an extra Al atom in amorphous SiOₓ with x = 1.75, charge +1, mean over cells by HSE06 on r2SCAN geometries (remark: not checked against measurements; the glass is a bond-switching model) -> diffusion barrier for 10 Å of travel starting at the global-minimum site 2.13 eV
a-Ga2O3, O atom (bonded to 3 Ga; 3.69 Å from the defect) (the lower in shift of 2 such) at interstitial H (charge -1; as H on metal; nearest metals Ga at 1.5 Å, Ga at 2.9 Å, Ga at 2.9 Å, Ga at 3.0 Å and Ga at 3.3 Å) by r2SCAN (remark: not checked against measurements; a learned potential made the glass; usually not the lowest form at this charge; without the cell's charged background, about 0.2 eV higher per unit of positive charge; with the core hole its sign may differ) -> ΔEB(O 1s, initial state) with respect to the pristine-film O average -0.09 eV, defect-induced initial-state shift in the O 1s binding energy of the same atom 0.07 eV
the reaction Al(CH3)3* + RhCl(PF3)2* → Al(CH3)3Cl* + Rh(PF3)2* on Al/Rh-terminated RhAl(110) by rev-vdW-DF2 (remark: this method puts whole depositions too far uphill; a pose with a barely broken bond is lower) -> ΔE_rxn (species adsorbed separately) -0.35 eV
gas-phase EI fragmentation pathway C2HF + e⁻ → C2F + H⁺ + 2e⁻, parent molecule: fluoroacetylene by CCSD(T)//ωB97X-D3(BJ) -> 0 K thermochemical threshold energy 19.34 eV